Simulation summary

DFT (PBEsol) run on lithium strontium silver oxide (LiSr₂AgO₄) (space group P4/mmm) (remark: doubtful: two programs disagree under PBEsol) finished: hole mass (harmonic mean over directions) = 0.955 m_e